DFT results

When orthorhombic AlRu₂LaO₆ [Pmn2₁, no. 31] is calculated with DFT-r2SCAN, the density of states N(E) averaged over approximately EF ± 0.4 eV is 0.585 states/eV per atom.
When the neutral Pt vacancy (V_Pt) (site 2 of 5) in tetragonal Pt₁₂WMg₃ [P4/mmm, no. 123] (supercell of 32 atoms) is calculated with DFT-PBEsol, the density of states N(E) averaged over approximately EF ± 0.4 eV is 0.680 states/eV per atom.
We ran DFT-HSE06 on a substitutional Mn impurity at the Co site (Mn_Co) (site 1 of 2) in tetragonal NiCo₄Si₁₀ [I4/mmm, no. 139] (25% Mn-doped) and found that its density of states N(E) averaged over approximately EF ± 0.4 eV is 0.183 states/eV per atom, its spin polarisation of the electronic states near the Fermi level is -9.27 %, its net spin magnetisation per cell is 2.752 μB and its maximum atom-resolved spin moment is 3.280 μB.
When rhombohedral Mo₃As₂P [R32, no. 155] is calculated with DFT (LDA), the density of states N(E) averaged over approximately EF ± 0.4 eV is 0.464 states/eV per atom.
When a neutral Sb-on-P antisite in In6P2As3Sb [P2/m] (24-atom cell) is calculated with DFT-HSE06, the density of states N(E) averaged over approximately EF ± 0.4 eV is 0.387 states/eV per atom.
When the neutral Nb vacancy (V_Nb) in tetragonal NbTi₂Ge₂ [P4/mbm, no. 127] (supercell of 40 atoms) is calculated with DFT-PBEsol, the density of states N(E) averaged over approximately EF ± 0.4 eV is 0.603 states/eV per atom.
We ran r²SCAN+SOC on a neutral Sn interstitial (Snᵢ) in tetragonal Sn₃InAg₁₂ [P4/mmm, no. 123] (supercell of 32 atoms) and found that its density of states N(E) averaged over approximately EF ± 0.4 eV is 0.307 states/eV per atom.
We ran HSE12s on tetragonal BiSn₄Te₅ [I4/m, no. 87] and found that its density of states N(E) averaged over approximately EF ± 0.4 eV is 0.381 states/eV per atom.
When Au substituting for Pd in MnCo4Pd [P2/m] (1 in 6) is calculated with DFT-PBEsol, the density of states N(E) averaged over approximately EF ± 0.4 eV is 1.036 states/eV per atom, the spin polarisation of the electronic states near the Fermi level is -37.15 %, the net spin magnetisation per cell is 60.56 μB and the maximum atom-resolved spin moment is 3.022 μB.
We ran DFT-HSE06 on the neutral W vacancy (Vac_W) in tetragonal W₄VO₁₂ [I4/mmm, no. 139] (supercell of 34 atoms) and found that its density of states N(E) averaged over approximately EF ± 0.4 eV is 0.087 states/eV per atom and its spin polarisation of the electronic states near the Fermi level is 8.00 %.
When trigonal Pt₄TiSe₈Te₂ [P3m1, no. 156] is calculated with TASK, the density of states N(E) averaged over approximately EF ± 0.4 eV is 0.250 states/eV per atom, the spin polarisation of the electronic states near the Fermi level is 19.66 % and the maximum atom-resolved spin moment is 0.151 μB.
When monoclinic WMoNbTaSe₈ [Pm, no. 6] is calculated with MS2 (remark: doubtful: the cells may differ in a second way, such as a distortion that only some of them made, so their differences needn't come from the stated change), the density of states N(E) averaged over approximately EF ± 0.4 eV is 0.374 states/eV per atom.
We ran DFT-r2SCAN on a substitutional Ni impurity at the Co site (Ni_Co) in orthorhombic AlCu₆Co [Pmmm, no. 47] (substitution level 1/4) and found that its density of states N(E) averaged over approximately EF ± 0.4 eV is 0.358 states/eV per atom, its spin polarisation of the electronic states near the Fermi level is -3.24 %, its net spin magnetisation per cell is 1.921 μB and its maximum atom-resolved spin moment is 1.885 μB.
When a substitutional W impurity at the Sc site (W_Sc) in cubic CuIrSc₂ [Fm-3m, no. 225] (substitution level 1/16) is calculated with DFT (LDA), the density of states N(E) averaged over approximately EF ± 0.4 eV is 0.656 states/eV per atom.
We ran DFT-r2SCAN on a substitutional In impurity at the Zn site (In_Zn) in tetragonal Zn₂Ni₃Mn [P4/mmm, no. 123] (substitution level 1/8) and found that its density of states N(E) averaged over approximately EF ± 0.4 eV is 0.432 states/eV per atom, its spin polarisation of the electronic states near the Fermi level is -19.69 %, its net spin magnetisation per cell is 21.07 μB and its maximum atom-resolved spin moment is 3.801 μB.
When a neutral Si-on-Cu antisite (Si_Cu) (site 2 of 3) in trigonal Cu₃NiSr₂Si₂ [P3m1, no. 156] (supercell of 32 atoms) is calculated with DFT-r2SCAN, the density of states N(E) averaged over approximately EF ± 0.4 eV is 0.381 states/eV per atom.
We ran r²SCAN+rVV10 on Sb substituting for Nb (site 2 of 2) in HfNb2V3N6 [P3m1] (1 in 8) and found that its density of states N(E) averaged over approximately EF ± 0.4 eV is 0.375 states/eV per atom.
When β-Pt₃Nb is calculated with r²SCAN+SOC, the density of states N(E) averaged over approximately EF ± 0.4 eV is 0.487 states/eV per atom.
When tetragonal Sc₄AsSe₄ [I4/m, no. 87] is calculated with HISS, the density of states N(E) averaged over approximately EF ± 0.4 eV is 0.255 states/eV per atom.
When a substitutional W impurity at the Nb site (W_Nb) in rhombohedral NbTi₃N [R-3m, no. 166] (substitution level 1/7) is calculated with DFT-HSE06, the density of states N(E) averaged over approximately EF ± 0.4 eV is 0.425 states/eV per atom.
We ran DFT-PBEsol on Ta substituting for Ti in ScTi2Fe3 [P4/mmm] (1 in 8) and found that its density of states N(E) averaged over approximately EF ± 0.4 eV is 0.692 states/eV per atom.
We ran DFT-PBEsol on the neutral Pd vacancy (V_Pd) (next to 3 Ca, 5 Pd and 3 Sb) in trigonal Pd₉Ca₂Sb₄ [P-3m1, no. 164] (supercell of 45 atoms) and found that its density of states N(E) averaged over approximately EF ± 0.4 eV is 0.480 states/eV per atom.
We ran DFT-PBEsol on tetragonal GaCo₂Y₂ [P4/mbm, no. 127] and found that its density of states N(E) averaged over approximately EF ± 0.4 eV is 0.930 states/eV per atom, its spin polarisation of the electronic states near the Fermi level is -12.49 %, its Hill shear modulus is 39.80 GPa, its polycrystalline Young's modulus (Hill) is 104.9 GPa, its C11 is 136.9 GPa and its C12 is 65.39 GPa.
When a substitutional Cl impurity at the S site (Cl_S) in orthorhombic Ti₇As₂S₂ [Imm2, no. 44] (substitution level 1/6) is calculated with DFT (LDA), the density of states N(E) averaged over approximately EF ± 0.4 eV is 0.679 states/eV per atom.